DFT results

Compound & System & Theory & Result \\
\hline
Rh(EtCp) adsorbed on Rh(111) precovered with 3.0 I per nm² & in-plane cell area 1.01 nm² & rev-vdW-DF2 & shortest bond from adsorbate Rh to surface Rh 2.47 Å; longest intra-adsorbate C-C bond length 1.52 Å; d$_{max}$(Rh-C) within the adsorbate 2.22 Å \\
Rh(CH$_3$CH(CH$_2$)CH$_3$)F$_2$ on Al/Rh-terminated RhAl(110) & - & rev-vdW-DF2 & shortest bond from adsorbate Rh to surface Rh 2.60 Å; shortest Rh–Al bond length between adsorbate and surface 2.82 Å; shortest F–Al bond length between adsorbate and surface 1.81 Å; d(Rh–C) in the adsorbate 2.04 Å; longest intra-adsorbate C-C bond length 1.53 Å; d(Rh–F) in the adsorbate 2.06 Å \\